Calculated properties

| Compound | System | Functional | Result |
|---|---|---|---|
| SiCl4 + AlH(CH3)2 → SiHCl3 + Al(CH3)2Cl ligand-exchange transition state in the gas phase | step 1 of the 2-step singlet mechanism | ωB97X-D3(BJ) | Si–Cl separation for the bond that undergoes scission in the reaction 2.09 Å; Si-Cl Mayer bond order (bond broken by the reaction) 1.00; Al–H separation for the bond that undergoes scission in the reaction 1.61 Å; Al-H Mayer bond order (bond broken by the reaction) 0.73; distance between the Si and H atoms that become bonded in the reaction 2.22 Å; Si-H Mayer bond order (bond formed by the reaction) 0.19 |
| SiHCl3 + AlH(CH3)2 → SiH2Cl2 + Al(CH3)2Cl ligand-exchange transition state in the gas phase | S = 0 pathway | ωB97X-D3(BJ) | distance between the Si and Cl atoms of the bond being broken 2.39 Å; MBO(Si–Cl) for the breaking bond 0.60; distance between the Al and H atoms of the bond being broken 1.73 Å; MBO(Al–H) for the breaking bond 0.35; Si-H distance (forming bond) 1.60 Å; Mayer bond order of the forming Si-H bond 0.58 |
| gas-phase reaction SiCl3(CH2CH2CH3) + Si(OH)3(Si(OH)3) → Si(OH)3(SiCl2(CH2CH2CH3)) + SiCl(OH)3 | second reactant: a molecular model of an oxygen vacancy, which is an Si-Si bond; surface modeled: silica | ωB97X-D3(BJ) | d(Si-Cl) for the reacting bond of reactant 1 2.04 Å; MBO of the reacting Si–Cl bond in reactant 1 1.20; q_Hirshfeld(Si) in the first reactant 0.36 e; Si-Si bond length (reacting bond, second reactant) 2.32 Å; Si–Si Mayer BO (reacting bond of reactant 2) 0.88; Si Hirshfeld charge (reaction site, second reactant) 0.42 e |
| the reactant complex of the gas-phase reaction HfCp2Cl2 + SiH(OSiH3)3 → HfHCp2Cl + SiCl(OSiH3)3 | singlet; second reactant: a molecular model of a hydride; surface modeled: silica | ωB97X-D3(BJ) | distance between the Si and Cl atoms that become bonded in the reaction 3.47 Å; Si-Cl Mayer bond order (bond formed by the reaction) 0.04 |